Calculations on Ba$_8$Ga$_{10}$O$_{41}$B$_{12}$ in P-1 with r2SCAN yield an effective mass of holes in a direction inclined at 9° to [110] of 15 m_e and an effective mass of holes in a direction inclined at 13° to [1−10] of 23 m_e.
With r2SCAN+rVV10, we obtain for ordered KI$_{0.2}$Br$_{0.8}$ in I4/mmm an effective hole mass parallel to the ab plane of 1.3 m_e.
With r2SCAN, we obtain for RuBaTeO$_6$ in P312 an effective hole mass parallel to the ab plane of 1.7 m_e.
Calculations on Na2Tl2B10O17 in C2/c with r2SCAN yield a valence-band hole effective mass at an angle of 2° to c of 2.8 m_e, a hole effective mass along [010] of 7.3 m_e and a hole effective mass at 2° from the a* axis of 13 m_e.
With r2SCAN+rVV10, we obtain for ZnSrSb in C2/m a hole effective mass along [010] of 0.31 m_e, an effective mass of holes in a direction inclined at 23° to [10−1] of 0.38 m_e and an effective mass of holes in a direction inclined at 4° to [101] of 1.3 m_e.
Calculations on ordered Mg$_{0.5}$Hg$_{0.25}$Zn$_{0.25}$S in I-42m with r2SCAN yield an effective hole mass parallel to the ab plane of 0.99 m_e and a hole eff. mass (c direction) of 1.3 m_e.
With r2SCAN+rVV10, we obtain for β-zirconium nitride chloride an effective hole mass parallel to the ab plane of 1.2 m_e and a hole eff. mass (c direction) of 1.0 m_e.
Calculations on RuCaO$_4$ in Pbcn with r2SCAN yield a hole eff. mass (c direction) of 2.1 m_e, an a-axis hole mass m$_h$,a of 12 m_e and a hole effective mass along [010] of 13 m_e.